First-principles data

r2SCAN shifted to the HSE06 gap run on tetragonal TlAgAu2F8 (thallium silver gold fluoride) (I-4, #82) finished: refractive index at 589 nm (across c) = 2.23, refractive index at 589 nm (along c) = 1.70
r2SCAN shifted to the HSE06 gap run on trigonal MgSnF6 (magnesium hexafluorostannate) (P312, #149) finished: refractive index at 589 nm (across c) = 1.44, refractive index at 589 nm (along c) = 1.45
r2SCAN+rVV10 shifted to the HSE06 gap run on hexagonal germanium monoselenide finished: refractive index at 589 nm (across c) = 4.27, refractive index at 589 nm (along c) = 4.42; vs experiment: GeSe (Pnma): refractive index 4.25 (at 589 nm)
r2SCAN shifted to the HSE06 gap run on orthorhombic Ce4AuN4Br3 (Amm2, #38) finished: refractive index at 589 nm (along a) = 4.15, refractive index at 589 nm (along b) = 4.16, refractive index at 589 nm (along c) = 3.97
r2SCAN shifted to the HSE06 gap+SOC run on monoclinic Pb3Te2Cl2 (C2/m, #12) finished: refractive index at 589 nm (at 29° from c) = 3.16, refractive index at 589 nm (along b) = 4.70, refractive index at 589 nm (at 12° from a) = 5.06
r2SCAN+rVV10 shifted to the HSE06 gap run on C13H13N3O6 (P-1) finished: refractive index at 589 nm (at 33° from c) = 1.60, refractive index at 589 nm (at 35° from b) = 1.84, refractive index at 589 nm (at 35° from a) = 1.92
r2SCAN+rVV10 shifted to the HSE06 gap run on tetragonal intermetallic Cs2SrCaBi2 (P-4m2, #115) finished: refractive index at 589 nm (across c) = 3.22, refractive index at 589 nm (along c) = 3.39
r2SCAN shifted to the HSE06 gap run on monoclinic AmNbO4 (americium niobium oxide) (P2/c, #13) finished: refractive index at 589 nm (at 14° from c) = 2.12, refractive index at 589 nm (along b) = 2.15, refractive index at 589 nm (at 19° from a) = 2.27
r2SCAN+rVV10 shifted to the HSE06 gap run on monoclinic SnSiS3 (P2_1/c, #14) finished: refractive index at 589 nm (at 41° from a) = 2.64, refractive index at 589 nm (at 25° from c) = 2.79, refractive index at 589 nm (along b) = 2.92
r2SCAN shifted to the HSE06 gap run on rhombohedral Am2Zr7O16 (americium zirconium oxide) (R-3, #148) finished: refractive index at 589 nm (across c) = 2.09, refractive index at 589 nm (along c) = 2.63
r2SCAN shifted to the HSE06 gap+SOC run on monoclinic SrBiAuTe3 (strontium bismuth gold telluride) (P2_1/m, #11) finished: refractive index at 589 nm (at 23° from c) = 3.74, refractive index at 589 nm (along b) = 4.01, refractive index at 589 nm (at 12° from a) = 4.43
r2SCAN+U shifted to the HSE06 gap run on tetragonal GdFeO4 (gadolinium iron oxide) (I4_1/amd, #141) finished: refractive index at 589 nm (across c) = 3.44, refractive index at 589 nm (along c) = 4.00